First-principles data

Task: estimate the GGA-PBEsol result for Al2 Ba1 Nb2 O12 Sr3 (I4mm, tetragonal) (remark: doubtful: the cell and its end members may not have kept one structure).
Answer: energy of mixing ΔE$_{mix}$ (reference states: Sr$_2$AlNbO$_6$ and Ba$_2$AlNbO$_6$, both in space group P4/mmm) 1.918 meV/atom

Task: estimate the LDA result for Bi2 Ni3 Sn2 (C2/m, monoclinic).
Answer: E$_{form}$ -0.01 eV/atom

Task: estimate the PBEsol+D3(BJ) result for C substituting for N (next to 2 Al and 2 Ga) in GaAl2N3 (Cmc21) (1 in 18) (remark: doubtful: it includes the strain energy of another functional's geometry).
Answer: ΔE$_{sub}$ 4.67 eV

Q: What does RPBE give for the (001) surface of PdSe$_2$ (palladium diselenide) (Pa-3, cubic) (6.3 Å film)?
A: The near-Fermi-level density of states (DOS, window half-width ≈ 0.2 eV) is 0.239 states/eV per atom.

Task: estimate the r2SCAN+rVV10 result for a neutral Ge vacancy in diamond-cubic Ge (Fd-3m) (32-atom cell) (remark: doubtful: the moment doesn't fit the electron count, so bands are partly filled on this k-mesh).
Answer: calculated HOMO-LUMO gap 0.000 eV

Q: What does r²SCAN give for an atomically thin sheet of Hf1 Se1 Te1 (P3m1, trigonal) (1 layer)?
A: The electron work function is 4.73 eV.

Q: What does HSE06@PBE give for anatase-type zirconium dioxide?
A: The calculated VBM–CBM gap is 5.83 eV.
Experimentally, ZrO2 (phase not stated) has a band gap of 5.8 eV (gate oxide).

Q: What does r²SCAN give for tin-site germanium in O6 Se2 Sn1 (Pa-3, cubic) (1 in 4)?
A: The lattice constant a is 8.125 Å and the ⟨d⟩ from the doped site to its 6 NNs is 1.893 Å.